Calculated properties

[optB88-vdW//rev-vdW-DF2] CHCC* → CCC* + H* step on a θ-CuAl2(101) slab with mixed Al/Cu termination (remark: not checked against measurements; the surface itself rearranges): reaction energy (each species adsorbed separately) = 0.66 eV